| crystal | space group | case | method | remark | result |
|---|---|---|---|---|---|
| V2IrC | R3m | +0.5% uniaxial strain along [11-20] | HSE | - | frequency of the lowest Γ-point optical mode (negative values denote imaginary frequencies) 132.6 cm-1 |
| Zn2ScPd2 | C2/m, No. 12 | in the Mg2ScPd2 lattice | HSE12 | - | frequency of the lowest Γ-point optical mode (negative values denote imaginary frequencies) 44.25 cm-1 |
| HfZrMoIr | F-43m | - | GGA-PBEsol | - | frequency of the lowest Γ-point optical mode (negative values denote imaginary frequencies) 142.1 cm-1; EPC constant λ 0.532; electron mean free path λ (300 K) 6.996 nm |
| tantalum(IV) fluoride | I4/mmm, No. 139 | biaxially strained by -3% in the (001) plane, cell otherwise fixed | r2SCAN+D3(BJ) | - | frequency of the lowest Γ-point optical mode (negative values denote imaginary frequencies) 113.9 cm-1 |
| CuAgAl2S2Se2 | P1 | - | r²SCAN | - | frequency of the lowest Γ-point optical mode (negative values denote imaginary frequencies) 49.63 cm-1 |
| Pd2CuAl3 | P-3m1, No. 164 | - | PET-OMat-S (machine-learned potential) | - | frequency of the lowest Γ-point optical mode (negative values denote imaginary frequencies) 83.76 cm-1 |
| Pb2ZnSn3Se6 | C2/m | on the lattice of Pb2CdSn3Se6 | GGA-PBEsol | - | frequency of the lowest Γ-point optical mode (negative values denote imaginary frequencies) -79.79 cm-1 |
| SrAuZn2Ga | I4mm, No. 107 | - | MACE-MPA-0 (machine-learned potential) | - | frequency of the lowest Γ-point optical mode (negative values denote imaginary frequencies) 51.65 cm-1 |
| IrPt2Pd | P4/mmm, No. 123 | - | HSE | - | frequency of the lowest Γ-point optical mode (negative values denote imaginary frequencies) 84.94 cm-1 |
| pyrochlore Lu2V2O7 | - | under an applied pressure of 12 GPa | GGA-PBEsol | - | frequency of the lowest Γ-point optical mode (negative values denote imaginary frequencies) -316.0 cm-1 |
| Y3Ru2Cd | P4/mmm | - | PET-OMat-S (machine-learned potential) | - | frequency of the lowest Γ-point optical mode (negative values denote imaginary frequencies) 57.77 cm-1 |
| LiZn2GaCd | I-4m2, No. 119 | - | GGA-PBEsol | - | frequency of the lowest Γ-point optical mode (negative values denote imaginary frequencies) 61.97 cm-1 |
| TlSe-type In0.5Ga0.5Te | - | - | r²SCAN | doubtful | frequency of the lowest Γ-point optical mode (negative values denote imaginary frequencies) -47.60 cm-1 |
| SrAg2Al3 | P6/mmm, No. 191 | - | PET-MAD-S 1.6 (machine-learned potential) | - | frequency of the lowest Γ-point optical mode (negative values denote imaginary frequencies) 91.88 cm-1 |
| Zr2ZnN | Cmcm, No. 63 | - | r²SCAN | - | frequency of the lowest Γ-point optical mode (negative values denote imaginary frequencies) 108.3 cm-1 |
| Mn2OSe | P3m1, No. 156 | under an applied pressure of 1 GPa | HSE | - | frequency of the lowest Γ-point optical mode (negative values denote imaginary frequencies) 60.49 cm-1 |
| D022 TaNi3 | I4/mmm, No. 139 | -2.4% biaxial strain parallel to (100) | EAM (force field) | - | frequency of the lowest Γ-point optical mode (negative values denote imaginary frequencies) 182.3 cm-1 |
| Ra2SrCaBr8 | C2/m, No. 12 | - | r²SCAN | - | frequency of the lowest Γ-point optical mode (negative values denote imaginary frequencies) 17.96 cm-1; ε_∞ (isotropic average) 3.110; n_∞ (orientational average) 1.764 |
| TaNbWCu3 | Pm | - | PET-OMat-S (machine-learned potential) | - | frequency of the lowest Γ-point optical mode (negative values denote imaginary frequencies) 55.31 cm-1 |
| MgZn2WO6 | R3, No. 146 | - | HSE | - | frequency of the lowest Γ-point optical mode (negative values denote imaginary frequencies) 66.66 cm-1 |
| ordered Cd0.5Hg0.5S | P-4m2, No. 115 | under an applied pressure of 4 GPa | CHGNet 0.3.0 (machine-learned potential) | - | frequency of the lowest Γ-point optical mode (negative values denote imaginary frequencies) 22.37 cm-1 |
| D022 vanadium trialuminide | - | +0.5% biaxial strain parallel to (110) | HSE | - | frequency of the lowest Γ-point optical mode (negative values denote imaginary frequencies) 223.7 cm-1 |
| MgTi5 | P-6m2, No. 187 | under an applied pressure of 5 GPa | HSE | - | frequency of the lowest Γ-point optical mode (negative values denote imaginary frequencies) 55.99 cm-1 |
| LaCuP | I4_1md, No. 109 | - | GGA-PBEsol | - | frequency of the lowest Γ-point optical mode (negative values denote imaginary frequencies) 107.7 cm-1; phonon-limited basal-plane resistivity at 300 K 60.30 μΩ-cm; ρ_c (phonon-limited, 300 K) 72.24 μΩ-cm; EPC constant λ 0.466; electron mean free path λ (300 K) 3.525 nm |